DFT results

rVV10 predicts that a 2D sheet of triclinic As2 F12 Mn1 (P-1) (1-layer) has an enthalpy of formation of -2.2 eV per atom.

DFT-r2SCAN gives orthorhombic Co1 Ni1 Si4 (Pmmn) an enthalpy of formation of -0.4 eV per atom.

rev-vdW-DF2 gives orthorhombic Ge1 Nb2 Ta3 (Cmmm) (remark: doubtful: it includes the strain energy of another functional's geometry) an enthalpy of formation of -0.1 eV per atom.

TM predicts that rhombohedral Pt1 Ru1 (R-3m) (remark: doubtful: it includes the strain energy of another functional's geometry) has an enthalpy of formation of 0.0 eV per atom.

SevenNet-0+D3(BJ) (machine-learned potential) gives orthorhombic perovskite LaYO3 an enthalpy of formation of -3.6 eV per atom.

DFT-PBEsol predicts that orthorhombic Au2 Ni3 Pd1 Ta2 (C222) has an enthalpy of formation of -0.2 eV per atom.

MACE-MPA-0 (machine-learned potential) gives trigonal Au1 Bi1 Ni1 Sn1 (P3m1) an enthalpy of formation of -0.1 eV per atom.

DFT-PBEsol gives Ge5Sb3 (Pm-3m) an enthalpy of formation of 0.2 eV per atom.

DFT-HSE06 predicts that ScPd6Pb2 (P-62m) has an enthalpy of formation of -0.6 eV per atom.

DFT-HSE06 predicts that monoclinic Ba4 Co1 Ga8 Ni3 (Cm) (remark: doubtful: it includes the strain energy of another functional's geometry) has an enthalpy of formation of -0.4 eV per atom.

r2SCAN+D3(BJ) gives tetragonal Au8 Cu1 (I4/mmm) (remark: doubtful: it includes the strain energy of another functional's geometry) an enthalpy of formation of 0.0 eV per atom.

DFT-PBEsol predicts that tetragonal In4 Pd1 Zn1 (P4/mmm) has an enthalpy of formation of -0.2 eV per atom.